Simulation summary

Crystal	Functional	Remark	Result
rhombohedral GaF₃(101̄4) grown on rhombohedral LaSb₅O₁₂(101̄4)	r2SCAN+rVV10 with HSE06 band edges	-	valence-band offset (GaF₃ minus LaSb₅O₁₂) -3.16 eV; conduction-band offset (GaF₃ minus LaSb₅O₁₂) -0.11 eV
monolayer In2Se3-tet stacked on monolayer GeI₂	HSE06 with r2SCAN's spin-orbit shift	-	theoretical band gap E_g of GeI₂ 2.665 eV; theoretical band gap E_g of In₂Se₃-tet 1.504 eV
BaSi on amorphous HfO2	r2SCAN	a learned potential made the glass	vacuum work function of the separated metal slab 2.311 eV; work per unit area to separate the interface without relaxation 1.995 J/m^2
cubic La₂Hf₂O₇(110) on fcc Au(111)	r2SCAN+rVV10	this method missed its lab check	ion-clamped dielectric constant of the film perpendicular to its plane 4.33
monoclinic TaAs₂(201̄) on tetragonal CdSiAs₂(110)	r2SCAN+rVV10	-	minimum interfacial distance 2.51 Å; potential step due to the interface dipole 0.76 eV
crystalline Ir₃Al in contact with ZrO₂, with 4.5 O/nm² at the interface	r2SCAN	a learned potential made the glass	vacuum work function of the separated metal slab 5.514 eV; work per unit area to separate the interface without relaxation 2.899 J/m^2
AlN(0001̄) covered by Mo₃S₄	r2SCAN	-	interfacial energy 1.88 J/m^2
a-SiO₂/largely crystalline HfO₂ stack with a dipole layer of 75% Be/25% Mg oxide	r2SCAN	a learned potential made the glass	V_t shift 0.016 V; thickness gain 1.179 Å; E_form per cation w.r.t. crystalline oxide 0.341 eV